Calculated properties

Calculations on SrInPbH (P63mc) with r2SCAN yield a volume of 26.9 A^3/atom.

Calculations on Li2HgOCl2 (Cmc21) with r2SCAN+rVV10 yield a calculated E_g^dir of 3.53 eV.